First-principles data

Task: estimate the HSEsol+SOC result for GaBi$_{3}$P$_{4}$ (space group #6) (at the lattice parameters of In$_{3}$GaP$_{4}$).
Answer: calculated bandgap 0.00 eV

Task: estimate the DFT (PBEsol) result for ordered Ba$_{0.5}$Sr$_{0.5}$Te (space group #123) (P = 2 GPa).
Answer: static dielectric constant κ 12.1

Q: What does sX-LDA give for Mg$_{2}$BaAs$_{2}$ (space group #139)?
A: The calculated min. direct gap is 1.346 eV.

Task: estimate the HSE06 hybrid DFT result for GeIBr (space group Pmn21).
Answer: calculated bandgap 2.25 eV

Task: estimate the SG4 result for Rb$_{2}$PoBr$_{6}$ (space group #87).
Answer: min. optical phonon freq. at Γ (imag. as negative) 14.76 cm-1, mean high-frequency relative permittivity 3.706, static refractive index n(0) averaged over directions 1.925 and signed birefringence (n$_{ε}$ − n$_{ω}$) -0.012

Q: What does DFT (PBEsol) give for NbTl$_{2}$FrSeS$_{3}$ (space group #8)?
A: The harmonic average of the effective mass of holes over crystal directions is 0.580 m_0, the isotropic shear modulus μ (Hill approximation) is 6.89 GPa, the Hill Young's modulus E$_{H}$ is 17.48 GPa, the Γ-point frequency of the computational cell's topmost phonon branch is 430.3 cm-1, the mixing energy relative to FrTl$_{2}$NbS$_{4}$ and FrTl$_{2}$NbSe$_{4}$ in the I-42m structure is -8.172 meV per atom and the ν (Hill average) is 0.268.

Task: estimate the r2SCAN meta-GGA result for Cu$_{2}$BaSi (space group #166).
Answer: mean density of states in a window of roughly ±0.2 eV centred on E$_{F}$ 0.403 states/eV per atom, average band velocity magnitude at E$_{F}$ 5.874 10⁵ m/s, orientationally averaged unscreened plasma frequency 4.569 eV, bare in-plane plasma frequency ω$_{p}$,ab 5.265 eV, ω$_{p}$ ∥ c 2.678 eV and directionally averaged resistivity–mean free path product 17.14 10⁻¹⁶ Ω m²

Q: What does DFT (PBEsol) give for ZrTa$_{3}$N$_{4}$ (space group #187) (at the lattice parameters of Ta$_{3}$NbN$_{4}$)?
A: The ρ(300 K) is 22.0 μΩ-cm.

Task: estimate the HSE06 hybrid DFT result for CoMnTiGe (space group #216).
Answer: calculated bandgap 1.22 eV

Q: What does DFT (PBEsol) give for AlGa$_{5}$PN$_{5}$ (space group #156)?
A: The θ$_{D}$ from elastic constants is 558.0 K.

Q: What does HISS give for GaNa$_{2}$F$_{5}$ (space group #123)?
A: The atomic volume is 14.7 Å3/atom.

Q: What does HSE06 hybrid DFT give for AuSrAs (space group #187)?
A: The enthalpy of formation is -0.98 eV per atom.

Q: What does HSE06 hybrid DFT give for Ba2Y2AgAuSe2Te4 (space group Amm2)?
A: The calculated min. direct gap is 1.759 eV.

Q: What does HSE06 hybrid DFT give for CuRh$_{2}$Hf (space group #123) (remark: without LO-TO splitting)?
A: The highest-frequency Γ mode without LO–TO splitting is 217 cm-1.

Q: What does DFT (PBEsol) give for Pt$_{2}$RuIrO$_{8}$ (space group #71) (remark: doubtful)?
A: The Γ-point frequency of the computational cell's topmost phonon branch is 740.4 cm-1.

Task: estimate the DFT-LDA result for 2H-gallium antimonide.
Answer: atomic volume 27.6 Å3/atom

Q: What does r2SCAN meta-GGA give for LaGe$_{2}$Al$_{2}$ (space group #139)?
A: The ρ$_{ph}$(300 K) in the ab plane is 51.88 μΩ-cm, the phonon-induced electrical resistivity in the c direction at 300 K is 33.62 μΩ-cm, the e-ph coupling constant is 0.878 and the electronic mean free path ℓ at 300 K is 4.282 nm.

Q: What does DFT (PBEsol) give for Sn$_{2}$CuAu$_{2}$Co (space group #71) (remark: not the ground state)?
A: The atomic volume is 17.2 Å3/atom.

Task: estimate the DFT (PBEsol) result for 3R delafossite CuYO$_{2}$ (+2% (11-20) biaxial strain, out-of-plane dimension fixed).
Answer: energy difference ΔE with respect to the unstrained lattice 11.96 meV per atom and mean in-plane stress (negative in compression) 6.094 GPa

Task: estimate the DFT-LDA result for Hf$_{2}$Ba$_{3}$O$_{7}$ (space group #139) (remark: doubtful: it includes the strain energy of another functional's geometry).
Answer: enthalpy of formation -3.62 eV per atom

Q: What does r2SCAN meta-GGA give for magnesium indium selenide (MgIn$_{2}$Se$_{4}$) (space group #111) (remark: without LO-TO splitting)?
A: The highest-frequency Γ mode without LO–TO splitting is 289 cm-1.

Q: What does MACE-MPA-0 (machine-learned potential) give for Zn$_{8}$Hg (space group #139)?
A: The c$_{11}$ is 54.54 GPa, the c$_{12}$ is 80.73 GPa, the c$_{13}$ is 45.95 GPa, the c$_{33}$ is 86.75 GPa and the c$_{44}$ is -9.31 GPa.

Q: What does DFT (PBEsol) give for GaZn$_{2}$PtSr (space group #44)?
A: The atomic volume is 19.7 Å3/atom.

Q: What does r2SCAN meta-GGA give for Zn2STe (space group R3m)?
A: The atomic volume is 23.9 Å3/atom.